DFT results

Within HSE06 on r²SCAN geometries, an O atom (bonded to 1 In and 2 Ga; 3.51 Å from the defect) at an O vacancy (charge +2; the missing O was bonded to 3 Ga; nearest metals Ga at 1.7 Å, Ga at 2.1 Å, Ga at 2.2 Å, Ga at 2.4 Å and Ga at 3.2 Å) in amorphous In-Ga mixed oxide with a molar In-to-Ga ratio of 1:5 (remark: such values missed their lab check; a learned potential made the glass) is found to have a quadrupole coupling C_Q of ¹⁷O of 5.77 MHz.
Within RPBE-D3//r²SCAN+rVV10, MoCl5 on a Si(100)-(2×1) slab whose dimer atoms each carry one H (0.85 intact molecules per nm²) (remark: not checked against measurements; the gap nearly closes, so it's sensitive to the cell and method) is found to have an adsorption energy (negative if bound) of -0.73 eV.
Within r2SCAN, normal Si-Si bond near the interface between Si(001) and Si4O5N2 (0.1 Å into the amorphous Si4O5N2 from interface 2, at a site bonded to 1 N + 3 Si, Fermi level at the VBM of Si) (remark: one site in one model; a lower state of another sort isn't counted; not checked against measurements) is found to have a formation energy from the neutral site as built (charge 0) of 0.00 eV.
Within rev-vdW-DF2//r²SCAN+rVV10, acetone adsorbed on amorphous SiO2 with 2.1 OSiMe3 and 2.1 OH per nm² (0.69 intact molecules per nm²) (remark: not checked against measurements; distant slab atoms move, so it may depend on the cell's size; one small patch, and a learned potential made the glass; the surface is metastable, as it has a lower form; at best metastable, as a reacted form is lower in r2SCAN+rVV10) is found to have an adsorption energy (negative if bound) of -0.61 eV.
Mg and Hf co-doped wurtzite GaN (16.7% and 16.7% of cation sites, respectively) ((0001) epitaxial film, +2% biaxial strain, alloy modeled by one Ga32Mg8Hf8N48 SQS) was studied in r²SCAN+rVV10 (remark: this method missed its lab check), where its optical permittivity perpendicular to c equals 5.66 and its optical permittivity along c equals 5.82.
the gas-phase dissociative ionization e⁻ + Ru(allyl)I(CO) → RuI(CO)⁺ + allyl + 2 e⁻ was studied in ωB97M-V//ωB97X-D3(BJ) (remark: not checked against measurements), where its thermochemical threshold energy at 0 K equals 11.27 eV.
Within r²SCAN+rVV10, a short-circuited capacitor of tetragonal P4mm KNbO3(001) with TiN(001) electrodes (17 cation planes thick, ending in KO, rock-salt TiN strained to fit the film, abrupt single-domain model, polarity named as it started) (remark: not checked against measurements; the electrode is strained by up to 6.0%; the film lost most of its polarization as it relaxed; carriers spilled into the film in r2SCAN+rVV10, so barriers and fields reflect a pinned band edge, not the interface) is found to have an out-of-plane zero-field polarization of the structure in the film's middle of 8.6 μC/cm².
Within B2GP-PLYP-D3(BJ)//ωB97X-D3(BJ), dissociative electron capture by gaseous YH2 to give YH⁻ and atomic hydrogen (remark: not checked against measurements; spin-contaminated) is found to have a thermochemical threshold energy at 0 K of 2.35 eV.
Within HSE06 on r²SCAN geometries, a Ga atom (neighbours O at 1.84, 1.85, 1.86 and 1.87 Å; nearest metal Ga at 2.93 Å; 2.75 Å from the defect) at interstitial H (charge 0; as H on metal; nearest metals Ga at 1.8 Å, Ga at 2.3 Å, Ga at 2.7 Å, Ga at 3.0 Å and Ga at 3.0 Å) in amorphous Ga2O3 (remark: a learned potential made the glass; this form is never the stable one in HSE06) is found to have a net s spin on the atom (in its PAW sphere) of -0.003 electrons, a net p spin on the atom (in its PAW sphere) of -0.004 electrons and a net d spin on the atom (in its PAW sphere) of 0.002 electrons.
Cu cluster with 4 atoms on Ir(111) (energetically best mounded or standing shape) was studied in r²SCAN+rVV10, where its shortest Cu-Cu distance within the cluster equals 2.36 Å, its shortest distance to a surface Ir atom equals 2.54 Å, its net Bader charge on the cluster equals 0.63 e, its net Hirshfeld spin moment on the cluster equals 0.0 μB and its adhesion energy against the free cluster frozen in this shape (positive if bound) equals 8.75 eV.
Within r2SCAN, a Ga atom (bonded to 4 O; 2.08 Å from the defect) at an O vacancy (charge +2; the missing O was bonded to 1 In and 2 Ga; nearest metals Ga at 2.0 Å, Ga at 2.1 Å, In at 2.2 Å, Ga at 3.2 Å and In at 3.2 Å) in amorphous In-Ga mixed oxide with a molar In-to-Ga ratio of 3:1 (remark: such values missed their lab check; a learned potential made the glass) is found to have a quadrupole coupling C_Q of ⁷¹Ga of -16.5 MHz and a field-gradient asymmetry η of 0.87.
An O atom (bonded to 2 In, 1 Ga and 1 Zn at 1.88 to 2.25 Å) in amorphous InGaZnO4 quenched at 3 K/ps (sample 4, generated by quenching, no defect introduced) was studied in HSE06 on r²SCAN geometries (remark: such values missed their lab check; a learned potential made the glass), where its quadrupole coupling C_Q of ¹⁷O equals 2.10 MHz.
The mean line of the regular Al atoms inside the amorphous Al2O3 in a stack of Al2O3 on In-terminated InP(001) was studied in r²SCAN ΔSCF on HSE06 geometries (remark: one small model of the interface), where its core-level Al 2p binding energy (from the valence band maximum of InP, calibrated to one measured line) equals 73.67 eV.
electron-impact cracking of RuHF gas to RuH⁺ + F + 2e⁻ was studied in CCSD(T)//ωB97X-D3(BJ) (remark: not checked against measurements; a ground state's spin is unsure), where its thermochemical threshold energy at 0 K equals 12.65 eV.
Within scalar-relativistic PBE0, an isolated pair of neutral Ca and Xe atoms (lowest electronic state found, relative to the separate atoms) (remark: not checked against measurements) is found to have an interaction energy (3.25 Å apart) of 0.304 eV, an interaction energy (3.5 Å apart) of 0.176 eV, an interaction energy (3.75 Å apart) of 0.097 eV, an interaction energy (4 Å apart) of 0.048 eV and an interaction energy (4.4 Å apart) of 0.008 eV.
Within r²SCAN+rVV10, antipolar orthorhombic (Pbca) Hf0.5Zr0.5O2 doped with 6.25 cat.% Ge (+3% biaxial strain relative to the polar phase's (111) plane, lowest-energy orientation for this phase, one Hf15Zr15Ge2O64 SQS cell) (remark: not checked against measurements) is found to have an energy relative to the monoclinic film of 70.0 meV per formula unit.